First-principles data

According to r2SCAN+rVV10//rev-vdW-DF2, I loss from adsorbed SiI3N(C(CH3)(NCH(CH3)2))(CH(CH3)2) to give SiI2N(C(CH3)(NCH(CH3)2))(CH(CH3)2)* and I* on the Si termination of CoSi2(111) (remark: the same calculation in rev-vdW-DF2 missed its lab check; a lower, chelated state may have been missed) has an activation barrier from the adsorbed reactant of 0.30 eV.